Calculated properties

With DFT-LDA, we obtain for M-type YTaO4 (remark: doubtful: it includes the strain energy of another functional's geometry) an energy relative to the P-4m2 structure of -186.1 meV/atom.
With SevenNet-0 (machine-learned potential), we obtain for HfSnO4 in I41/a an energy relative to the P-4m2 structure of -26.94 meV/atom.